Calculated properties

Calculations on a Zn atom (bonded to 4 O; 3.55 Å from the defect) at an O vacancy holding two H (charge +2; as one H on metal and a hydroxyl; the missing O was bonded to 2 In and 1 Ga; nearest metals Ga at 1.8 Å, In at 2.4 Å, Zn at 2.9 Å, In at 3.0 Å and In at 3.7 Å) in InGaZnO4 quenched into the amorphous state at 270 K ps⁻¹ with r2SCAN meta-GGA (remark: not checked against measurements; a learned potential made the glass; without the cell's charged background, about 0.2 eV higher per unit of positive charge; with the core hole its sign may differ) yield a Zn 1s BE shift (initial state only) vs. mean Zn BE of the defect-free film of 0.43 eV and a Zn 1s binding energy shift in the initial-state approximation, relative to the same atom without the defect of 0.26 eV. With r2SCAN meta-GGA, we obtain for a Zn atom (bonded to 4 O; 3.26 Å from the defect) at interstitial H (charge -1; as H on metal; nearest metals Zn at 1.7 Å, Zn at 1.7 Å, Zn at 2.9 Å, In at 2.9 Å and Zn at 3.1 Å) in amorphous indium zinc oxide with an atomic In:Zn ratio of 1:3 (remark: not checked against measurements; a learned potential made the glass; usually not the lowest form at this charge; without the cell's charged background, about 0.2 eV higher per unit of positive charge; with the core hole its sign may differ) a Zn 1s BE shift (initial state only) vs. mean Zn BE of the defect-free film of -0.14 eV and a Zn 1s binding energy shift in the initial-state approximation, relative to the same atom without the defect of 0.01 eV. Calculations on a Zn atom (bonded to 5 O; to 4 O without the defect; 2.98 Å from the defect) at interstitial H (charge -1; as a hydroxyl; nearest metals Ga at 2.4 Å, Zn at 2.5 Å, Zn at 2.6 Å, Ga at 2.8 Å and Ga at 3.0 Å) in non-crystalline In–Ga–Zn oxide with [In]:[Ga]:[Zn] = 1:1:4 with r2SCAN meta-GGA (remark: not checked against measurements; a learned potential made the glass; it may ionize in a larger cell; metals trap two of the electrons, and in HSE06 such forms are almost never as stable as charge +1; without the cell's charged background, about 0.2 eV higher per unit of positive charge; with the core hole its sign may differ) yield a Zn 1s BE shift (initial state only) vs. mean Zn BE of the defect-free film of -0.26 eV and a Zn 1s binding energy shift in the initial-state approximation, relative to the same atom without the defect of -0.21 eV. With r2SCAN meta-GGA, we obtain for a Zn atom (bonded to 5 O; 3.73 Å from the defect) at an O vacancy (charge 0; the missing O was bonded to 1 Ga and 2 Zn; nearest metals Ga at 1.6 Å, Zn at 1.7 Å, Zn at 2.4 Å, Zn at 2.8 Å and Zn at 2.8 Å) in amorphous Ga-Zn oxide (Ga:Zn = 1:5) (remark: not checked against measurements; a learned potential made the glass; with the core hole its sign may differ) a Zn 1s BE shift (initial state only) vs. mean Zn BE of the defect-free film of -0.15 eV and a Zn 1s binding energy shift in the initial-state approximation, relative to the same atom without the defect of 0.10 eV. With r2SCAN meta-GGA, we obtain for a Zn atom (bonded to 4 O; 3.37 Å from the defect) at an O vacancy (charge +2; the missing O was bonded to 2 In and 2 Zn; nearest metals In at 2.2 Å, Zn at 2.3 Å, Zn at 2.4 Å, In at 2.6 Å and Zn at 3.4 Å) in amorphous In-Zn oxide (In:Zn = 1:2) (remark: not checked against measurements; a learned potential made the glass; includes a lasting rearrangement of the glass; without the cell's charged background, about 0.2 eV higher per unit of positive charge; with the core hole its sign may differ) a Zn 1s BE shift (initial state only) vs. mean Zn BE of the defect-free film of -0.07 eV and a Zn 1s binding energy shift in the initial-state approximation, relative to the same atom without the defect of 0.18 eV. Calculations on a Zn atom (bonded to 4 O; 3.69 Å from the defect) at interstitial H (charge +1; as a hydroxyl; nearest metals Zn at 2.3 Å, Ga at 2.4 Å, Ga at 2.8 Å, Zn at 3.0 Å and Zn at 3.1 Å) in amorphous gallium zinc oxide with an atomic Ga:Zn ratio of 1:2 with r2SCAN meta-GGA (remark: not checked against measurements; a learned potential made the glass; includes a lasting rearrangement of the glass; without the cell's charged background, about 0.2 eV higher per unit of positive charge; with the core hole its sign may differ) yield a Zn 1s BE shift (initial state only) vs. mean Zn BE of the defect-free film of -0.02 eV and a Zn 1s binding energy shift in the initial-state approximation, relative to the same atom without the defect of 0.01 eV. Calculations on a Zn atom (bonded to 5 O; 3.47 Å from the defect) at interstitial H (charge -1; as H on metal; nearest metals Zn at 1.7 Å, Zn at 1.7 Å, Ga at 2.6 Å, Zn at 2.7 Å and Ga at 3.0 Å) in amorphous In-Ga-Zn oxide (In:Ga:Zn = 1:3:6) with r2SCAN meta-GGA (remark: not checked against measurements; a learned potential made the glass; usually not the lowest form at this charge; without the cell's charged background, about 0.2 eV higher per unit of positive charge; with the core hole its sign may differ) yield a Zn 1s BE shift (initial state only) vs. mean Zn BE of the defect-free film of -0.02 eV and a Zn 1s binding energy shift in the initial-state approximation, relative to the same atom without the defect of 0.03 eV. Calculations on a Zn atom (bonded to 3 O; 3.40 Å from the defect) at an O vacancy holding one H (charge -1; as H on metal; the missing O was bonded to 3 In and 1 Zn; nearest metals Zn at 1.9 Å, In at 2.2 Å, In at 2.2 Å, In at 2.8 Å and Zn at 3.5 Å) in non-crystalline In–Ga–Zn oxide with [In]:[Ga]:[Zn] = 2:1:1 with r2SCAN meta-GGA (remark: not checked against measurements; a learned potential made the glass; it may ionize in a larger cell; metals trap two of the electrons, and in HSE06 such forms are almost never as stable as charge +1; without the cell's charged background, about 0.2 eV higher per unit of positive charge; with the core hole its sign may differ) yield a Zn 1s BE shift (initial state only) vs. mean Zn BE of the defect-free film of 0.57 eV and a Zn 1s binding energy shift in the initial-state approximation, relative to the same atom without the defect of 0.15 eV.